{"formula": "a 3-atom Au cluster on bare TiN(100)", "case": "lowest form found, unreacted with the surface", "xc": "RPBE", "remark": "the same calculation in r2SCAN+rVV10 missed its lab check", "binding energy per atom against isolated adatoms (positive if bound) [eV]": -0.02, "energy to detach one atom as an isolated adatom [eV]": 0.16, "energy per atom relative to the bulk metal [eV]": 0.41, "binding energy per atom against free atoms (positive if bound) [eV]": 2.04}
{"formula": "isolated neutral Cs–Ta atom pair", "case": "minimum-energy electronic state among those found", "xc": "scalar-relativistic r²SCAN", "energy of the next electron configuration found above the lowest (0.45 Å apart) [eV]": 0.66, "energy of the next electron configuration found above the lowest (0.6 Å apart) [eV]": 0.84, "energy of the next electron configuration found above the lowest (0.7 Å apart) [eV]": 0.53, "energy of the next electron configuration found above the lowest (0.8 Å apart) [eV]": 0.89, "energy of the next electron configuration found above the lowest (0.9 Å apart) [eV]": 0.90, "energy of the next electron configuration found above the lowest (1 Å apart) [eV]": 0.88}
{"formula": "an isolated pair of neutral Cr and Mo atoms", "case": "lowest electronic state found, head-on collision, by centre-of-mass energy", "xc": "scalar-relativistic CCSD(T)", "remark": "not checked against measurements", "distance of closest approach (at 100 eV) [Å]": 0.988, "distance of closest approach (at 300 eV) [Å]": 0.794, "distance of closest approach (at 3000 eV) [Å]": 0.4078}
{"formula": "Si0.5Ge0.5(100), with OH on each dimer's Si and H on its Ge, on alternate sides of the row, after replacing 1.6 OH per nm² by F", "case": "1.23 nm² surface cell", "xc": "r²SCAN+rVV10", "remark": "one random arrangement of the alloy; this method missed its lab check on level shifts", "highest occupied level of the slab's upper half (relative to vacuum) [eV]": -5.17, "lowest unoccupied level of the slab's upper half (relative to vacuum) [eV]": -3.85}
{"formula": "S at the Σ13 (431)[-111] symmetric tilt grain boundary in fcc Cu", "case": "substituting for Cu 1.6 Å from the boundary plane, one solute atom per 0.98 nm²", "xc": "r2SCAN meta-GGA", "remark": "this method missed its lab check", "segregation energy from a substitutional site in bulk Cu (negative if bound) [eV]": -0.52}
{"formula": "GaN", "case": "vacant N site adjacent to substitutional Li on the Ga site (Va_N–Li_Ga), overall spin moment 1 μB when the defect charge is 0, 0 μB when it is -1, metastable arrangement when it is -1", "xc": "r2SCAN meta-GGA", "remark": "one charge is never the lowest (negative U); from an extrapolated curve; such barriers missed their lab check, and real ones can be far lower", "Marcus capture barrier (electron capture at charge 0) [eV]": 0.22, "classical capture barrier from the configuration-coordinate curves (hole capture at charge -1) [eV]": 0.00, "Marcus capture barrier (hole capture at charge -1) [eV]": 0.01}
{"formula": "ferroelectric orthorhombic HfO2", "case": "vacant Hf site adjacent to substitutional F on the O site (Va_Hf–F_O), lowest-energy configuration for each charge state", "xc": "DD-r²SCAN", "remark": "not checked against measurements", "lowest principal value of the elastic dipole (positive if it expands the crystal) (charge -3, Fermi level at the valence band top) [eV]": 4.5, "middle principal value of the elastic dipole (positive if it expands the crystal) (charge -3, Fermi level at the valence band top) [eV]": 13.5, "highest principal value of the elastic dipole (positive if it expands the crystal) (charge -3, Fermi level at the valence band top) [eV]": 15.2}
{"formula": "hexagonal VSi2", "sg": "P6222", "case": "slip by 1/3[11-20] on the (0001) plane, interplanar spacing 2.11 Å at the slip plane", "xc": "r2SCAN meta-GGA", "slip vector length [Å]": 4.529}
{"formula": "tetragonal SrCd2Ga2", "sg": "I4/mmm", "case": "r2SCAN-relaxed structure", "xc": "r²SCAN with spin–orbit coupling", "ballistic conductance per area (across the (001) plane) [×10¹⁵ S/m²]": 0.589, "ballistic conductance per area (across the (100) plane) [×10¹⁵ S/m²]": 0.450, "ballistic conductance per area (across the (110) plane) [×10¹⁵ S/m²]": 0.454, "ballistic conductance per area (across the (101) plane) [×10¹⁵ S/m²]": 0.480, "ballistic conductance per area (across the (111) plane) [×10¹⁵ S/m²]": 0.467}
{"formula": "amorphous Al2O3 film surface with an areal OH density of 7.2/nm²", "case": "dicarbonyl(methylcyclopentadienyl)(nitrosyl)molybdenum adsorbed on a full inhibitor layer of aniline (bound by aniline + OH* → C6H6N* + H2O; 4.5 per nm²), less one molecule per cell,, 1.11 nm² supercell", "xc": "rev-vdW-DF2//r²SCAN+rVV10", "remark": "not checked against measurements; one patch of a glass that a learned potential made; the slab has a lower form", "molecular adsorption energy (negative if bound) [eV]": -0.54}
{"formula": "6-layer stack of H-MoTe2 in AbA BcB CaC AbA BcB CaC stacking", "case": "stacking notation starts at the bottom, capitals mark anions", "xc": "rev-vdW-DF2", "remark": "not checked against measurements", "mean electrostatic potential at layer 2's atoms minus layer 1's (from the bottom) [mV]": -47.7, "mean electrostatic potential at layer 3's atoms minus layer 2's (from the bottom) [mV]": -58.7, "mean electrostatic potential at layer 4's atoms minus layer 3's (from the bottom) [mV]": -58.6, "mean electrostatic potential at layer 5's atoms minus layer 4's (from the bottom) [mV]": -58.7, "mean electrostatic potential at layer 6's atoms minus layer 5's (from the bottom) [mV]": -65.7}
{"formula": "monolayer of MoS2", "case": "one impact of a neutral 25 eV He atom, incident along the normal, aimed at a point 0.1 Å from the highest Mo atom, on a line that passes 1.77 Å from S at the top and 1.80 Å from S at the top, slab at 0 K, depths below the host's highest atom, negative above it", "xc": "r²SCAN molecular dynamics", "remark": "one trajectory, not a mean", "kinetic energy of the projectile (at 12.5 fs) [eV]": 12.98, "kinetic energy of the projectile (at 14.9 fs) [eV]": 17.35, "kinetic energy of the projectile (at 17.1 fs) [eV]": 20.06, "kinetic energy of the projectile (at 19.1 fs) [eV]": 21.04, "kinetic energy of the projectile (at 21.2 fs) [eV]": 21.29}